First-principles data

Calculations on TlIn2GaBr4 in P2/m with r2SCAN+rVV10 yield an energy separation ΔE to the next valence band of 0.18 eV.
Calculations on Ag6AtCl5 in C2/m with r2SCAN yield an energy separation ΔE to the next valence band of 0.05 eV.
Calculations on Na3Y3PdO8 in R-3m with r2SCAN yield an energy separation ΔE to the next valence band of 0.01 eV.
With r2SCAN+rVV10, we obtain for Cs5GaBr6 in C2/m an energy separation ΔE to the next valence band of 0.74 eV.
Calculations on LaAcO2(O2) in Cm with r2SCAN yield an energy separation ΔE to the next valence band of 0.09 eV.
With r2SCAN+rVV10, we obtain for C9H20Cl2O4Ti in P-1 an energy separation ΔE to the next valence band of 0.00 eV.
Calculations on Cs4BeH6 in Cm with r2SCAN+rVV10 yield an energy separation ΔE to the next valence band of 0.15 eV.
With r2SCAN, we obtain for BaZn2V2O8 in P-3 an energy separation ΔE to the next valence band of 0.00 eV.